DFT results

At the r2SCAN+rVV10 on rev-vdW-DF2 geometries level, an ordered monolayer of the alkyne C20H38 (R-C≡CH → RCC* + ½ H2, R = octadecyl) on clean Ta(110) (molecular coverage 4.35 nm⁻², 1 per periodic cell) (remark: this kind of calculation missed its lab check; such changes were mostly too negative) shows a work function change upon coating of -1.12 eV. At the harmonic transition-state theory on rev-vdW-DF2 level, the reaction Sc(Me-amd)Cp2* → Sc(Me-amd)(Cp)* + (Cp)* on Al/Sc-terminated Al3Sc(111) precovered with 10.3 Sc per nm² (2.03 nm² cell, Me-amd: N,N'-dimethylacetamidinate) (remark: this method missed its lab check on clean surfaces' barriers; the program warned about an electronic state; an adsorbate's ring lies on the surface, and has nearly left its metal; an adsorbed state may be short-lived; it may split as it lands; the path may rise further; only an estimate, as no saddle converged; may be too fast, as any rise to the separated fragments isn't counted) shows a log10(k1/s⁻¹), forward step, T = 200 °C of 10.9, a log10(k1/s⁻¹), forward step, T = 300 °C of 11.2 and a log10(k1/s⁻¹), forward step, T = 400 °C of 11.4. At the RPBE//rev-vdW-DF2 level, the reaction HCHO* → HCO* + H* on Ru(0001) precovered with 11.8 O per nm² (1.02 nm² cell) (remark: the barrier may be too high, as the path starts above the reactants' lowest state; the reactant is unbound in this method, so this means little) shows an activation energy (Ea) relative to the adsorbed reactant state of 0.63 eV. According to HSE06 ΔSCF on r2SCAN+rVV10 geometries, a C atom (in C12H14Hf; bonded to 3 C and Hf; one of 2 alike) of the adsorbed product of the step O-Hf(MeCp)2(OMe)* + H → O-Hf(MeCp)2* + MeOH (earlier: Hf(MeCp)2Me(OMe) binds at O-H and loses Me as CH4) on (101) surface of α-cristobalite SiO₂ with a single-silanol density of 4.9 nm⁻² (coverage 0.61 × 10¹⁴ cm⁻²) (remark: not checked against measurements; the product may have lower forms) has a core-level C 1s binding-energy shift (relative to C bonded to 3 C and Hf in gaseous Hf(MeCp)2Me(OMe)) of 0.01 eV.